Relaxed structures from a DFT study of these cases:
- N on O's site with added H near the interface of amorphous Al2O3 on amorphous In3GaZn2O8
- N on O's site near the interface of amorphous Al2O3 on amorphous In3GaZn2O8

They can include metastable forms and reference structures, such as a clean host or a free molecule. Learned potentials proposed many of the starting structures, and made any amorphous part.

A periodic cell (Al52Ga10HIn30NO157Zn20, charge +2), relaxed in r2SCAN:
271
Lattice="11 0 0 0 11 0 0 0 26.1985" pbc="T T T"
O 0.327 10.057 0.25
O 7.553 9.453 0.31
In 8.241 3.438 0.516
In 2.573 3.73 0.699
O 5.563 7.154 0.683
Zn 6.9 0.203 0.842
Zn 3.587 0.337 0.8
O 9.267 5.091 1.084
Ga 5.761 5.261 1.086
In 3.482 7.443 1.117
O 6.002 3.15 1.219
O 1.336 7.708 1.186
In 9.412 9.107 1.156
O 3.883 5.205 1.444
In 0.121 5.992 1.452
Zn 0.081 2.377 1.68
O 9.22 2.188 1.837
O 3.298 9.664 1.76
O 3.33 2.015 1.949
Zn 1.362 9.716 1.969
O 1.087 3.924 2.324
O 9.494 7.428 2.409
O 5.892 0.076 2.5
O 0.893 0.752 2.659
O 8.919 10.482 2.713
O 6.582 5.601 2.794
Zn 8.519 5.664 2.782
In 5.358 2.087 2.876
O 4.02 7.254 3.176
Zn 4.173 5.191 3.423
Ga 2.387 1.511 3.501
In 4.402 9.488 3.536
O 0.626 6.442 3.644
O 0.269 9.372 3.612
Ga 10.386 0.053 3.67
Zn 8.999 2.64 3.682
O 7.23 1.94 3.967
O 9.571 4.448 4.127
Ga 10.244 7.674 4.107
O 3.687 0.42 4.293
O 4.76 3.545 4.263
Zn 2.388 7.116 4.277
O 6.222 8.944 4.311
In 7.366 10.701 4.253
In 0.736 4.39 4.394
In 6.455 6.881 4.558
O 10.173 1.456 4.827
O 1.85 2.556 4.922
O 2.67 5.292 4.855
O 8.572 7.078 4.982
O 3.066 8.731 5.189
Zn 1.275 9.388 5.278
In 6.514 2.767 5.72
O 6.926 4.872 5.73
O 8.972 10.186 5.686
O 10.926 8.005 5.856
Zn 4.45 0.476 6.063
O 6.489 0.506 6.094
In 3.385 3.842 6.056
In 8.999 4.956 6.105
O 5.208 6.873 6.241
Zn 1.365 1.522 6.57
O 0.176 4.66 6.619
O 4.681 2.343 6.665
O 1.125 10.613 6.697
In 9.49 0.903 6.8
O 8.42 2.85 6.818
In 8.912 8.389 6.822
Zn 0.421 6.539 7.077
In 3.996 8.287 7.081
Zn 5.904 5.44 7.301
O 2.25 2.932 7.614
O 9.363 6.423 7.583
O 4.378 10.343 7.637
O 1.87 7.702 7.766
O 7.136 8.775 7.883
O 4.205 4.719 8.039
Ga 0.93 9.358 8.024
O 0.033 1.596 8.089
In 6.542 10.819 8.13
O 10.212 8.979 8.544
In 0.494 3.587 8.645
O 8.476 0.619 8.694
In 4.051 2.571 8.698
In 7.824 2.819 8.844
O 6.861 4.787 8.894
O 5.982 1.748 9.031
Zn 8.521 5.775 9.175
O 4.327 8.067 9.175
O 9.574 4.098 9.512
O 1.765 9.762 9.622
Zn 1.206 0.724 9.732
Zn 2.24 7.581 9.732
In 6.494 8.161 9.755
In 3.89 10.197 9.849
O 3.083 1.161 9.9
In 4.684 5.314 9.976
Ga 10.106 8.165 10.234
O 6.071 10.166 10.249
O 1.683 3.903 10.372
O 8.448 7.301 10.362
O 0.463 6.964 10.508
In 9.165 0.427 10.742
O 4.519 3.369 10.731
O 10.939 1.498 10.908
Zn 5.967 1.999 11.009
O 7.965 2.191 10.954
O 3.121 6.41 11.006
O 5.938 6.552 11.003
O 9.818 9.567 11.391
Ga 2.859 2.937 11.565
In 9.152 3.774 11.557
In 1.338 5.485 11.828
O 3.866 9.567 11.928
Zn 7.787 6.893 12.232
In 4.481 7.481 12.244
H 3.675 0.932 12.524
O 5.65 1.129 12.636
O 10.854 3.593 12.602
O 7.883 4.968 12.605
Zn 5.774 10.235 12.573
O 1.766 0.493 12.815
Ga 0.213 1.623 12.807
O 6.31 8.37 12.771
N 2.883 1.479 12.861
O 2.748 4.294 12.86
O 9.714 0.516 13.118
Ga 9.912 9.502 13.328
O 8.82 7.963 13.525
In 2.463 9.555 13.487
O 0.501 5.808 13.737
O 0.585 8.701 13.814
O 3.359 7.625 13.906
O 5.739 3.815 14.135
Ga 6.04 1.967 14.203
Al 7.556 4.292 14.238
Zn 3.898 4.296 14.31
O 7.83 2.461 14.427
Al 10.986 4.176 14.365
O 0.433 2.333 14.566
In 7.178 8.514 14.693
O 6.395 10.443 14.654
Al 0.599 7.186 14.798
O 9.328 4.536 14.919
O 9.525 10.016 15.141
In 9.184 1.078 15.243
O 7.228 5.76 15.351
O 2.968 9.506 15.564
Al 3.566 7.646 15.728
O 4.005 5.765 15.788
O 5.288 1.548 15.903
O 10.162 7.22 15.905
Al 8.941 5.917 15.966
O 1.869 6.905 15.987
O 5.558 7.697 15.964
O 3.032 3.426 16.122
O 0.746 4.341 16.091
Al 1.123 2.54 16.224
Al 6.136 0.023 16.279
Al 5.7 5.87 16.354
Al 2.331 5.172 16.454
Al 9.768 8.899 16.46
Al 1.898 10.378 16.585
O 8.057 8.439 16.74
O 7.774 0.417 16.836
O 1.918 1.085 16.822
O 10.306 2.113 16.818
Al 4.518 2.82 16.903
O 0.342 9.629 17.067
O 5.645 4.194 17.178
O 5.447 9.827 17.396
O 8.783 5.054 17.515
Al 6.485 8.254 17.525
Al 9.432 3.401 17.568
O 3.714 7.772 17.804
O 7.792 2.832 18.003
O 6.534 6.382 17.998
Al 7.1 4.489 18.165
O 2.326 5.286 18.259
O 2.607 10.264 18.266
Al 7.792 1.142 18.424
O 4.147 2.027 18.435
Al 4.092 9.366 18.407
Al 2.478 1.196 18.732
O 1.35 2.647 18.768
Al 0.784 9.601 18.823
Al 2.624 6.911 18.891
O 6.358 0.535 19.23
O 10.086 3.477 19.228
O 1.274 7.966 19.227
Al 1.152 4.37 19.281
O 6.715 8.528 19.294
O 9.262 0.864 19.4
O 10.107 9.095 19.363
Al 10.827 1.851 19.543
O 0.003 5.705 19.514
O 0.777 0.248 19.567
Al 7.144 6.804 19.735
O 7.424 4.774 19.913
Al 5.007 1.561 19.997
Al 9.362 5.025 20.016
O 8.875 6.801 20.018
Al 10.608 7.414 19.967
O 4.447 9.361 20.187
Al 9.399 10.356 20.334
O 3.281 0.929 20.421
Al 6.296 9.984 20.368
O 3.388 6.715 20.483
O 5.874 6.404 20.93
O 5.859 2.842 20.996
O 1.874 4.283 20.955
O 7.895 10.205 21.128
O 0.409 1.94 21.276
Al 4.75 7.769 21.298
O 5.476 0.384 21.44
Al 6.079 4.647 21.382
Al 0.903 0.226 21.534
Al 3.727 10.527 21.514
O 2.016 9.835 21.563
O 9.775 4.644 21.69
Al 2.927 5.524 21.699
O 0.063 7.434 21.682
O 10.358 10.437 21.785
O 6.079 8.802 22
Al 1.346 3.084 22.162
Al 6.452 1.679 22.347
O 4.331 4.593 22.268
Al 1.628 8.16 22.431
Al 0.042 5.755 22.596
O 3.548 8.197 22.594
O 8.121 2.275 22.726
Al 7.473 9.557 22.718
O 1.816 6.298 22.82
O 7.132 4.846 22.881
Al 8.759 4.067 23.032
O 2.749 2.423 23.056
O 3.913 10.879 23.342
O 0.988 0.467 23.449
O 0.588 4.04 23.379
O 8.907 8.873 23.51
Al 10.363 9.973 23.472
O 6.965 0.072 23.604
Al 4.119 3.415 23.58
O 5.554 2.387 23.737
O 9.771 5.867 23.849
Al 2.619 0.871 23.933
O 0.692 8.825 23.896
O 4.941 6.397 24.168
Al 4.095 7.88 24.235
Al 8.513 1.502 24.306
Al 6.499 5.735 24.301
Al 5.356 10.776 24.388
Al 9.189 7.363 24.486
O 9.792 0.299 24.6
O 9.292 3.326 24.647
O 5.35 9.067 24.845
O 7.498 7.091 24.899
Al 0.019 3.831 25.022
Al 0.485 0.592 25.396
O 3.987 3.368 25.359
O 2.77 8.046 25.366
O 2.302 0.612 25.602
Al 5.667 2.57 25.649
O 6.569 4.567 25.634
O 7.438 1.746 25.714
Al 0.977 8.399 25.663
O 10.225 7.768 25.844
O 5.156 0.74 25.868
O 0.393 2.305 25.909
Al 6.515 8.202 25.881
O 1.006 4.922 26.007

A periodic cell (Al52Ga10HIn30NO157Zn20, charge +3, net moment 1 μB), relaxed in r2SCAN:
271
Lattice="11 0 0 0 11 0 0 0 26.1985" pbc="T T T"
O 0.354 10.137 0.23
O 7.553 9.455 0.297
In 8.245 3.457 0.443
In 2.549 3.744 0.649
O 5.556 7.134 0.617
Zn 6.905 0.205 0.842
Zn 3.571 0.376 0.804
O 9.322 5.116 0.926
Ga 5.74 5.248 1.054
In 3.495 7.458 1.102
In 9.422 9.161 1.142
O 6.004 3.162 1.2
O 1.367 7.789 1.182
O 3.873 5.202 1.443
In 0.137 6.078 1.394
Zn 0.05 2.432 1.63
O 3.303 9.697 1.741
O 9.188 2.2 1.775
O 3.327 2.043 1.966
Zn 1.369 9.777 1.958
O 1.088 3.941 2.282
O 9.491 7.458 2.381
O 5.877 0.088 2.489
O 0.889 0.816 2.638
Zn 8.539 5.675 2.631
O 6.61 5.616 2.721
O 8.894 10.521 2.673
In 5.345 2.102 2.844
O 4.049 7.272 3.151
Zn 4.16 5.181 3.423
Ga 2.386 1.536 3.518
In 4.397 9.503 3.512
Ga 10.365 0.126 3.598
Zn 8.921 2.694 3.599
O 0.643 6.504 3.575
O 0.261 9.444 3.605
O 7.192 1.935 3.976
O 9.505 4.496 3.97
Ga 10.265 7.721 4.075
Zn 2.391 7.131 4.22
In 7.338 10.719 4.222
O 3.653 0.404 4.315
O 4.743 3.531 4.272
In 0.707 4.434 4.287
O 6.221 8.965 4.284
In 6.509 6.906 4.462
O 10.084 1.512 4.745
O 2.691 5.305 4.827
O 1.822 2.563 4.955
O 8.614 7.146 4.977
O 3.047 8.73 5.155
Zn 1.281 9.499 5.263
O 6.958 4.93 5.615
In 6.396 2.844 5.659
O 8.93 10.209 5.659
O 10.97 8.081 5.84
In 9.033 4.995 5.995
Zn 4.401 0.447 6.094
O 6.46 0.528 6.131
In 3.222 3.834 6.107
O 5.292 6.916 6.17
O 0.159 4.762 6.293
Zn 1.248 1.576 6.578
O 4.583 2.332 6.649
In 9.233 1.009 6.655
O 8.231 2.921 6.821
In 8.976 8.406 6.788
O 1.41 10.631 6.776
Zn 0.472 6.518 6.953
In 3.983 8.211 6.989
Zn 5.972 5.469 7.191
O 9.418 6.425 7.561
O 4.397 10.247 7.694
O 10.768 1.716 7.775
O 1.91 7.668 7.764
O 2.2 2.83 7.858
O 4.231 4.755 7.929
O 7.251 8.832 7.908
Ga 1.005 9.38 8.018
In 6.536 10.829 8.14
O 10.298 8.979 8.541
In 4.116 2.678 8.67
O 8.417 0.667 8.751
In 7.781 2.859 8.866
O 6.873 4.901 8.87
O 5.936 1.756 9.107
Zn 8.659 5.727 9.139
O 4.497 7.789 9.072
In 0.47 2.953 9.21
O 9.562 4.009 9.636
Zn 2.16 7.367 9.686
In 6.644 8.101 9.714
O 1.873 9.533 9.696
In 4.78 5.55 9.792
In 3.976 9.866 9.786
O 3.35 1.005 10.076
Ga 10.146 8.126 10.187
O 6.075 10.065 10.278
O 8.524 7.262 10.397
O 1.684 4.015 10.508
O 4.615 3.594 10.642
O 0.448 6.904 10.566
In 9.118 0.483 10.748
O 0.055 1.398 10.786
O 7.903 2.233 11.017
Zn 0.949 10.619 10.953
Zn 5.943 2.107 11.094
O 3.139 6.372 11.053
O 6.003 6.607 11.085
N 3.129 1.413 11.315
O 10.137 9.625 11.3
Ga 3.036 3.318 11.559
In 9.055 3.823 11.667
In 1.322 5.554 11.948
O 3.782 9.52 11.908
H 3.175 0.657 11.996
Zn 7.758 6.927 12.278
In 4.498 7.461 12.297
Zn 5.697 10.28 12.424
O 5.455 1.151 12.649
O 10.779 3.457 12.658
O 7.843 5.021 12.725
O 1.419 0.123 12.793
Ga 0.181 1.557 12.861
O 6.226 8.48 12.855
O 9.589 0.496 12.982
O 2.681 4.175 13.085
Ga 9.975 9.54 13.319
O 8.756 8.128 13.453
In 2.422 9.453 13.562
O 0.419 5.715 13.787
O 0.548 8.554 13.812
O 3.342 7.55 13.938
O 5.74 3.692 14.142
Ga 6.067 1.8 14.261
Al 7.506 4.232 14.31
O 7.835 2.403 14.427
Al 10.948 4.067 14.422
Zn 3.971 4.261 14.457
O 0.383 2.214 14.648
In 7.151 8.673 14.702
O 6.45 10.653 14.711
Al 0.547 7.103 14.846
O 9.3 4.454 14.989
O 9.645 10.076 15.135
In 9.171 1.083 15.319
O 7.203 5.69 15.413
O 2.956 9.451 15.602
O 4.012 5.757 15.846
Al 3.554 7.61 15.778
O 10.09 7.197 15.903
O 5.285 1.567 16.003
Al 8.911 5.859 16.003
O 1.843 6.843 15.999
O 5.574 7.706 15.972
O 0.737 4.28 16.113
O 3.045 3.414 16.174
Al 1.071 2.488 16.349
Al 6.15 0.07 16.399
Al 5.704 5.888 16.42
Al 9.778 8.911 16.448
Al 2.316 5.129 16.492
Al 1.894 10.333 16.628
O 8.045 8.538 16.703
O 1.923 1.038 16.843
O 7.807 0.414 16.919
O 10.286 2.093 16.91
Al 4.511 2.826 16.994
O 0.343 9.58 17.105
O 5.623 4.211 17.26
O 5.436 9.814 17.412
Al 6.509 8.271 17.535
Al 9.417 3.396 17.639
O 8.785 5.048 17.571
O 3.7 7.746 17.805
O 7.778 2.828 18.044
O 6.565 6.405 18.016
Al 7.097 4.486 18.214
O 2.308 5.27 18.284
O 2.605 10.225 18.3
Al 4.092 9.334 18.433
Al 7.79 1.147 18.504
O 4.109 2.012 18.496
O 1.326 2.642 18.725
Al 2.453 1.158 18.78
Al 2.619 6.891 18.917
Al 0.786 9.582 18.872
O 6.335 0.522 19.249
O 10.08 3.476 19.29
Al 1.135 4.356 19.308
O 1.271 7.943 19.258
O 6.745 8.543 19.298
O 10.117 9.094 19.419
O 9.259 0.867 19.46
O 0.784 0.256 19.562
Al 10.819 1.842 19.562
O 10.998 5.696 19.557
Al 7.153 6.825 19.762
O 7.432 4.762 19.948
Al 4.971 1.527 20.037
O 8.876 6.806 20.047
Al 10.61 7.408 20.012
Al 9.359 5.036 20.069
O 4.455 9.327 20.199
Al 6.295 9.964 20.4
Al 9.397 10.352 20.382
O 3.255 0.883 20.466
O 3.405 6.702 20.491
O 5.878 6.391 20.924
O 5.849 2.811 20.998
O 1.891 4.263 20.951
O 7.89 10.208 21.161
O 0.423 1.947 21.277
Al 4.762 7.747 21.32
Al 6.065 4.629 21.376
O 5.456 0.342 21.462
Al 0.913 0.236 21.564
O 1.98 9.811 21.551
Al 3.705 10.455 21.56
Al 2.94 5.505 21.695
O 0.055 7.417 21.726
O 9.741 4.685 21.76
O 10.362 10.458 21.818
O 6.106 8.77 22
Al 1.369 3.075 22.176
Al 6.426 1.633 22.341
O 4.346 4.579 22.252
Al 1.629 8.161 22.444
Al 0.084 5.75 22.645
O 3.563 8.268 22.582
O 8.111 2.187 22.664
Al 7.485 9.53 22.748
O 1.865 6.316 22.812
Al 8.686 3.912 22.946
O 7.131 4.806 22.863
O 2.782 2.422 23.037
O 0.632 4.057 23.368
O 3.901 10.87 23.379
O 1.009 0.494 23.456
O 8.932 8.856 23.53
Al 10.374 9.976 23.5
O 6.972 0.057 23.62
Al 4.138 3.413 23.572
O 5.562 2.369 23.73
O 0.714 8.845 23.902
Al 2.634 0.905 23.954
O 10.002 5.876 24.045
O 4.984 6.43 24.067
Al 4.119 7.899 24.218
Al 8.48 1.457 24.288
Al 6.521 5.733 24.273
Al 5.358 10.776 24.407
Al 9.252 7.355 24.532
O 9.794 0.314 24.598
O 9.245 3.329 24.568
O 5.387 9.063 24.825
O 7.545 7.067 24.886
Al 10.931 4.038 24.986
O 4 3.386 25.343
Al 0.47 0.702 25.389
O 2.8 8.074 25.35
O 2.288 0.756 25.627
Al 5.665 2.57 25.642
O 6.554 4.561 25.6
O 7.426 1.741 25.696
Al 1.014 8.469 25.667
O 5.147 0.746 25.875
O 0.335 2.433 25.862
O 10.256 7.841 25.882
Al 6.544 8.188 25.858
O 1.053 5.012 25.985

A periodic cell (Al52Ga10HIn30NO157Zn20, charge +4, net moment 2 μB), relaxed in r2SCAN:
271
Lattice="11 0 0 0 11 0 0 0 26.1985" pbc="T T T"
O 0.289 10.057 0.241
O 7.54 9.477 0.282
In 8.236 3.464 0.489
In 2.587 3.791 0.663
O 5.571 7.189 0.656
Zn 6.86 0.212 0.813
Zn 3.542 0.384 0.751
O 9.256 5.114 1.094
Ga 5.771 5.305 1.054
In 3.49 7.489 1.091
In 9.392 9.107 1.117
O 6.009 3.179 1.192
O 1.332 7.727 1.155
O 3.893 5.253 1.431
In 0.109 6.026 1.401
Zn 0.078 2.467 1.641
O 3.285 9.71 1.738
O 9.224 2.231 1.836
O 3.328 2.059 1.925
Zn 1.351 9.699 1.945
O 1.088 4.013 2.288
O 9.495 7.466 2.422
O 5.887 0.117 2.508
O 0.889 0.829 2.607
O 8.916 10.485 2.711
O 6.567 5.646 2.801
Zn 8.509 5.706 2.771
In 5.372 2.135 2.855
O 4.017 7.319 3.171
Zn 4.196 5.243 3.401
Ga 2.379 1.563 3.473
In 4.396 9.548 3.516
Ga 10.403 0.122 3.579
O 0.29 9.437 3.621
Zn 9.003 2.681 3.678
O 0.638 6.522 3.672
O 7.236 1.969 3.985
O 9.585 4.486 4.141
Ga 10.249 7.745 4.119
O 4.755 3.579 4.25
O 3.63 0.451 4.304
Zn 2.405 7.19 4.292
O 6.205 8.997 4.324
In 7.373 10.734 4.252
In 0.753 4.475 4.352
In 6.454 6.945 4.553
O 10.154 1.453 4.819
O 1.833 2.619 4.908
O 2.695 5.357 4.86
O 8.574 7.119 5.026
O 3.083 8.793 5.246
Zn 1.294 9.475 5.289
In 6.535 2.786 5.743
O 6.915 4.896 5.745
O 8.871 10.195 5.781
O 10.917 8.098 5.883
In 3.389 3.865 6.01
Zn 4.425 0.52 6.052
O 6.439 0.531 6.108
In 8.992 5.024 6.092
O 5.307 6.999 6.325
Zn 1.345 1.608 6.556
O 0.207 4.752 6.633
O 4.676 2.393 6.667
O 0.994 10.713 6.698
In 9.512 0.913 6.791
O 8.443 2.884 6.862
In 8.878 8.409 6.892
Zn 0.445 6.639 7.037
In 4.053 8.377 7.141
Zn 5.913 5.477 7.3
O 2.262 3.001 7.639
O 9.374 6.433 7.628
O 4.322 10.447 7.703
O 1.92 7.797 7.794
Ga 0.95 9.44 8.039
O 0.005 1.736 8.13
O 4.242 4.795 8.109
O 7.177 8.828 8.117
In 6.518 10.859 8.135
In 0.485 3.756 8.573
O 10.257 8.97 8.576
O 8.491 0.619 8.697
In 4.098 2.66 8.683
In 7.898 2.825 8.905
O 6.899 4.794 8.929
O 6.01 1.825 9.032
Zn 8.571 5.743 9.223
O 4.335 8.196 9.343
Zn 1.098 0.935 9.626
O 1.715 10.062 9.583
O 9.617 4.076 9.662
Zn 2.425 7.444 9.657
In 3.804 10.325 9.897
In 4.987 5.284 10.015
O 2.98 1.432 10.073
In 6.614 8.342 10.061
Ga 10.212 8.116 10.221
O 5.975 10.37 10.289
O 8.566 7.25 10.419
O 1.41 3.91 10.521
O 0.663 7.044 10.554
In 9.108 0.311 10.71
O 4.553 3.403 10.762
Zn 5.997 1.94 11.011
O 8.01 2.106 11.014
O 3.284 6.283 10.988
O 10.87 1.453 11.086
O 6.117 6.541 11.174
Ga 2.828 2.939 11.388
O 9.792 9.489 11.386
In 9.545 3.379 11.672
In 1.489 5.578 11.885
O 3.647 9.654 11.973
In 4.488 7.596 12.128
Zn 7.986 6.517 12.173
O 6.237 8.665 12.553
O 5.448 1.282 12.682
N 2.267 1.396 12.743
Zn 5.557 10.427 12.656
O 8.35 4.716 12.763
Ga 0.266 1.202 12.941
O 2.692 4.113 12.876
O 9.645 0.31 13.173
Ga 9.78 9.273 13.284
O 10.738 2.937 13.397
O 8.662 7.776 13.5
In 2.352 9.384 13.543
O 0.482 8.441 13.649
O 2.986 1.268 13.73
O 0.31 5.667 13.661
O 3.371 7.475 13.811
O 5.814 3.877 14.092
Zn 4.021 4.462 14.116
Ga 6 2.025 14.23
Al 7.64 4.225 14.345
O 7.805 2.395 14.496
In 7.012 8.447 14.537
Al 10.809 4.238 14.57
O 0.986 10.941 14.566
O 6.427 10.437 14.662
Al 0.533 7.045 14.757
H 0.164 10.438 14.761
O 9.481 9.815 15.132
In 9.034 0.893 15.241
O 7.203 5.726 15.347
O 9.267 4.44 15.418
O 3.018 9.366 15.539
O 4.029 5.689 15.715
Al 3.568 7.581 15.681
O 1.879 6.783 15.838
O 5.294 1.53 15.916
O 10.215 7.129 15.935
O 5.543 7.647 15.881
O 0.808 4.232 16.029
Al 8.729 6.178 16.23
O 3.025 3.391 16.259
Al 1.859 10.413 16.332
Al 6.111 10.988 16.293
Al 2.393 5.122 16.415
Al 5.686 5.801 16.357
O 10.406 2.136 16.477
Al 9.793 8.79 16.519
Al 1.298 2.598 16.675
O 8.1 8.063 16.687
O 2.05 1.052 16.82
O 7.779 0.279 16.859
Al 4.518 2.769 16.953
O 0.36 9.601 16.952
Al 9.452 3.52 17.2
O 5.641 4.138 17.183
O 5.447 9.745 17.346
Al 6.474 8.181 17.484
O 8.734 5.16 17.707
O 3.699 7.682 17.723
O 7.873 2.821 17.787
O 6.443 6.353 17.977
Al 7.092 4.413 18.182
O 2.272 5.274 18.198
O 2.599 10.191 18.16
Al 4.061 9.288 18.334
Al 7.799 1.17 18.377
O 4.147 1.963 18.458
O 1.373 2.646 18.566
Al 2.506 1.064 18.706
Al 0.831 9.592 18.694
Al 2.595 6.882 18.856
O 10.168 3.49 18.962
O 1.254 7.956 19.149
O 6.362 0.555 19.165
Al 1.075 4.372 19.219
O 6.74 8.515 19.224
O 10.085 9.102 19.186
O 9.275 0.875 19.316
O 0.799 0.262 19.424
Al 10.808 1.854 19.435
O 10.98 5.735 19.443
Al 7.116 6.793 19.716
Al 9.33 5.029 19.84
O 7.385 4.711 19.903
Al 10.577 7.431 19.898
Al 4.994 1.523 20.008
O 8.842 6.809 19.966
O 4.445 9.316 20.111
Al 9.389 10.338 20.231
Al 6.291 9.961 20.306
O 3.235 0.875 20.418
O 3.372 6.697 20.433
O 1.848 4.256 20.864
O 5.852 6.378 20.892
O 5.838 2.807 20.989
O 0.426 1.948 21.133
O 7.896 10.209 21.051
Al 4.742 7.745 21.262
Al 0.933 0.222 21.409
O 5.463 0.339 21.382
Al 6.057 4.618 21.364
O 9.755 4.625 21.543
O 1.996 9.788 21.464
Al 3.717 10.452 21.485
Al 2.901 5.495 21.633
O 0.03 7.46 21.606
O 10.379 10.429 21.653
O 6.091 8.783 21.925
Al 1.318 3.073 22.096
O 4.303 4.58 22.227
Al 6.456 1.644 22.338
Al 1.602 8.155 22.364
Al 10.996 5.761 22.472
O 3.541 8.215 22.544
O 8.12 2.287 22.693
O 1.777 6.29 22.724
Al 7.473 9.57 22.655
O 7.115 4.846 22.846
O 2.711 2.435 23.027
Al 8.766 4.112 22.954
O 0.966 0.459 23.311
O 0.531 4.035 23.293
O 3.888 10.877 23.297
O 8.927 8.925 23.446
Al 10.398 10.033 23.372
O 6.923 0.074 23.533
Al 4.099 3.406 23.547
O 5.533 2.375 23.71
O 9.712 5.886 23.712
O 0.687 8.838 23.842
Al 2.572 0.857 23.859
O 4.939 6.414 24.122
Al 4.083 7.893 24.194
Al 8.551 1.576 24.283
Al 6.502 5.758 24.259
Al 5.33 10.793 24.349
Al 9.192 7.395 24.4
O 9.809 0.337 24.541
O 9.287 3.365 24.608
O 7.499 7.131 24.834
O 5.332 9.084 24.806
Al 0.026 3.83 24.959
O 3.986 3.387 25.331
O 2.759 8.049 25.331
Al 0.447 0.596 25.408
O 2.258 0.586 25.53
Al 5.664 2.581 25.616
O 6.579 4.61 25.615
Al 0.965 8.403 25.61
O 7.44 1.766 25.678
O 5.143 0.751 25.847
O 10.22 7.748 25.794
Al 6.512 8.226 25.827
O 0.376 2.317 25.878
O 0.994 4.932 25.95
